Computed values

With HSE06 hybrid DFT, we obtain for a film with its surfaces parallel to the (001) planes of SnHfO4 (about 10 Å thick (on the ordered crystal's own axes), with Se for the outermost O) an electron affinity of 6.0 eV.
Calculations on a film with its surfaces parallel to the (11-20) planes of CuKCl2 (about 10 Å thick (on the ordered crystal's own axes), with Na for the outermost K) with vdW-DF2 yield an electron affinity of 3.2 eV.
Calculations on the (010) CrCuBaTe3 surface in P2_1/m (4.2 Å film) with r²SCAN+rVV10 yield an electron affinity of 4.5 eV.
Calculations on a 2D slab of Bi5SbSe2Te7 in Cm (2 layers) with HSE06+D3 (remark: doubtful) yield an electron affinity of 4.5 eV.
With r²SCAN+D4, we obtain for the (110) Cu2LaF6 surface in C2/m (7.4 Å film) an electron affinity of 4.8 eV.
Calculations on the (001) lanthanum(III) selenide surface in P2_1/m (8.4 Å film) with HSE06 hybrid DFT yield an electron affinity of 2.7 eV.
With vdW-DF2, we obtain for the (100) Zn2Hg2CdSe5 surface in Imm2 (4.2 Å film) an electron affinity of 3.8 eV.
With DFT (PBEsol), we obtain for a neutral selenium vacancy defect (next to 2 Sb and 1 Sc) in a sheet of ScSbSe2Te (30-atom cell) (remark: doubtful) an electron affinity of 4.1 eV.
Calculations on the (010) surface of Ag2TeS3 in Cc (5.7 Å film) with DFT (PBEsol) yield an electron affinity of 3.6 eV.
With HSE03, we obtain for the (010) ZnBeTe2 surface in Pmc2_1 (21.4 Å film) an electron affinity of 3.0 eV.
With r²SCAN+rVV10, we obtain for the (010) MnCuSrTe3 surface in P2_1/m (4.1 Å film) an electron affinity of 5.0 eV.
Calculations on a 2D slab of CaSb2F12 in C2 (2 layers) with DFT-LDA yield an electron affinity of 6.4 eV.
Calculations on the (001) LiPoO2Br surface in P2_1/m (21.5 Å film) with SG4 yield an electron affinity of 3.8 eV.
With r2SCAN meta-GGA, we obtain for a tellurium dopant on a sulfur site in a sheet of InGeS3 (4.17% Te) (remark: doubtful) an electron affinity of 4.5 eV.
With DFT (PBEsol), we obtain for the (100) AlGaAsSb surface in Pmm2 (18.8 Å film) an electron affinity of 4.2 eV.
Calculations on the (100) surface of InAl2N3 in Imm2 (9.6 Å film) with optB86b-vdW yield an electron affinity of 4.1 eV.